[DD-PBE0 on HSE06 geometries] AlN, complex formed by a Mg-on-Al substitution and a Mg-on-Al substitution, charge 0, spin 1, about Cs symmetry, nucleus: Mg with 4 N at 1.97 to 2.29 Å, part of the defect, 2.02 Å from the atom with the most spin: magnesium-25 quadrupole coupling constant eQV_zz/h = 22.8 MHz, net unpaired spin inside the atomic Voronoi polyhedron = 0.029 electrons
[DD-PBE0 on HSE06 geometries] MgO, complex formed by a B-on-Mg substitution and a Mg monovacancy, charge 0, spin 1/2, about Cs symmetry, nucleus: Mg with 6 O at 2.00 to 2.23 Å, 2.23 Å from the atom with the most spin (remark: HSE06, which gave the structure, may spread the hole too far): magnesium-25 quadrupole coupling constant eQV_zz/h = 6.93 MHz, net unpaired spin inside the atomic Voronoi polyhedron = 0.010 electrons
[DD-PBE0 on HSE06 geometries] C [No. 227], complex formed by Mg on a lattice site and a C self-interstitial, charge -1, spin 1/2, about Cs symmetry, nucleus: Mg with 11 C at 1.88 to 2.58 Å, part of the defect, 3.57 Å from the atom with the most spin: magnesium-25 quadrupole coupling constant eQV_zz/h = 19.0 MHz, net unpaired spin inside the atomic Voronoi polyhedron = 0.001 electrons
[DD-PBE0 on HSE06 geometries] GaN, complex formed by a Mg-on-Ga substitution and a Mn-on-Ga substitution, charge 0, spin 3/2, about Cs symmetry, nucleus: Mg with 4 N at 2.02 to 2.12 Å, part of the defect, 3.18 Å from the atom with the most spin: magnesium-25 quadrupole coupling constant eQV_zz/h = 7.09 MHz, net unpaired spin inside the atomic Voronoi polyhedron = 0.004 electrons